SrBPO₅ in P3₁21, No. 152 by DFT-r2SCAN -> calculated band gap 6.28 eV
SnSO₄ in C2, No. 5 by r²SCAN+rVV10 -> calculated band gap 3.88 eV
BaMg₂P₂O₈ in P2₁/c, No. 14 by DFT-r2SCAN -> static permittivity 6.7
lithium copper antimonide (Li₂CuSb) in F4̄3m, No. 216 by DFT-r2SCAN -> density 5.29 g/cm³, energy above competing phases 33 meV/atom, cohesive energy 2.87 eV/atom
InSn2ICl4 in I4/mcm by DFT-r2SCAN -> net moment 0.00 μB per atom
potassium niobium sulfide (KNbS₂) in P6₃/mmc, No. 194, carriers: electrons by a calculation of masses (PBEsol's bands fitted to HSE06's, without spin-orbit coupling) -> electron mass in HSE06, in the lightest direction 0.60 mₑ, electron mass in HSE06, in the heaviest direction 0.75 mₑ, density-of-states mass of the electrons in HSE06 3.48 mₑ, assured density-of-states mass of the electrons in HSE06 1.67 mₑ, complexity factor of the electrons in HSE06 12.6, assured complexity factor of the electrons in HSE06 7.2
CaGeF₆ in R3̄, No. 148 by DFT-r2SCAN -> electronic permittivity 1.97, lowest optical vibration at Γ 97 cm⁻¹, highest vibration at Γ, with the longitudinal shift 684 cm⁻¹
Li2Hf(CN2)3 in R-3c by DFT-HSE06 -> calculated least direct gap 3.86 eV